DFT results

| formula | system | functional | remark | result |
|---|---|---|---|---|
| amorphous Hf0.72Si0.28O2 | - | r²SCAN+rVV10 | a learned potential made the glass | Cahill-Watson-Pohl minimum thermal conductivity at T = 300 K 0.88 W m⁻¹ K⁻¹; Cahill-Pohl lower limit to the thermal conductivity at high T 0.97 W m⁻¹ K⁻¹; P-wave velocity VP 4.59 km/s; transverse sound velocity 2.43 km/s |
| amorphous Hf79Y21 oxynitride with 8% N | - | r²SCAN+rVV10 | a learned potential made the glass; this method failed its lab check; its conductivities tend to be low | κAF(300 K) 0.852 W m⁻¹ K⁻¹; thermal diffusivity α at 300 K 0.341 mm²/s |
| amorphous Te0.73Si0.18Ge0.09 | - | HSE06 | a learned potential made the glass | computed electronic band gap ignoring tail states 1.508 eV |
| amorphous Nb0.67La0.33O2.17 | - | r²SCAN+rVV10 | a learned potential made the glass | ε∞ 4.40; static dielectric constant 24.0 |
| amorphous Hf0.62Sc0.24Al0.14O1.81 | - | r²SCAN with HSE06's shift | a learned potential made the glass | computed Tauc gap 5.510 eV; index of refraction at 633 nm 2.049 |
| amorphous MgAl2O4 | C on O's site | HSE06 | this method failed its lab check; a learned potential made the glass | standard deviation of the (0/-2) charge transition level above the VBM across sites 0.37 eV |
| amorphous Ti51Nb32Ta17 oxide | - | r²SCAN+rVV10 | a learned potential made the glass; this method failed its lab check; its conductivities tend to be low | κAF(300 K) 0.922 W m⁻¹ K⁻¹; thermal diffusivity α at 300 K 0.386 mm²/s |
| amorphous Te0.59Ga0.27Se0.14 | - | r²SCAN+rVV10 | a learned potential made the glass | material density 5.286 g/cc; Young's modulus 23.500 GPa; mean coordination number (MCN) 2.873; mean bond distance 2.639 angstrom; energy of formation from the elements -0.230 eV per atom |
| amorphous Si93O7 at 2.376 g/cm³ | - | r²SCAN+rVV10 | a learned potential made the glass; this method failed its lab check; its conductivities tend to be low | κAF(100 K) 0.440 W m⁻¹ K⁻¹; κAF(150 K) 0.577 W m⁻¹ K⁻¹; κAF(200 K) 0.655 W m⁻¹ K⁻¹; κAF(250 K) 0.702 W m⁻¹ K⁻¹; κAF(400 K) 0.763 W m⁻¹ K⁻¹; κAF(500 K) 0.779 W m⁻¹ K⁻¹ |
| amorphous Si56B25P10Li9 oxide | - | r²SCAN+rVV10 | a learned potential made the glass; the cells have voids | material density 2.20 g/cc |
| amorphous Ni0.6Fe0.13B0.12Si0.1Cr0.05 | - | r2SCAN | a learned potential made the glass; this method failed its lab check | κL(300 K) 0.93 W m⁻¹ K⁻¹ |
| amorphous Ti60Ca40 | - | r2SCAN | a learned potential made the glass; the alloy has partly unmixed; this method failed its lab check | thermal conductivity κ at 600 K 7.95 W m⁻¹ K⁻¹ |
| amorphous Nb0.62Ti0.23Zr0.15O2.31 | - | r²SCAN+rVV10 | a learned potential made the glass; this method failed its lab check; its conductivities tend to be low | κAF(100 K) 0.441 W m⁻¹ K⁻¹; κAF(150 K) 0.611 W m⁻¹ K⁻¹; κAF(200 K) 0.732 W m⁻¹ K⁻¹; κAF(250 K) 0.819 W m⁻¹ K⁻¹; κAF(400 K) 0.965 W m⁻¹ K⁻¹; κAF(500 K) 1.01 W m⁻¹ K⁻¹ |
| amorphous carbon-hydrogen (51 at.% C and 49 at.% H, ρ = 1.626 g/cm³) | - | r²SCAN+rVV10 | a learned potential made the glass; this method failed its lab check; its conductivities tend to be low | κAF(100 K) 0.365 W m⁻¹ K⁻¹; κAF(150 K) 0.522 W m⁻¹ K⁻¹; κAF(200 K) 0.645 W m⁻¹ K⁻¹; κAF(250 K) 0.744 W m⁻¹ K⁻¹; κAF(400 K) 0.950 W m⁻¹ K⁻¹; κAF(500 K) 1.04 W m⁻¹ K⁻¹ |
| amorphous SiN (atomic ratio Si:N = 42.9:57.1) | Ti at the Si position (Ti_{Si}), mean over sites, Fermi level at the valence band's top, against ω-Ti and Si | r2SCAN | the same calculation in HSE06 failed its lab check in oxides; a learned potential made the glass | formation energy E^f[X^q] at q = +1 -0.92 eV; formation energy E^f[X^q] at q = 0 -1.13 eV; formation energy E^f[X^q] at q = -1 1.34 eV; formation energy E^f[X^q] at q = -2 3.81 eV |
| amorphous W45B32Ta23 | - | r2SCAN | a learned potential made the glass; this method failed its lab check | thermal conductivity κ at 600 K 8.93 W m⁻¹ K⁻¹ |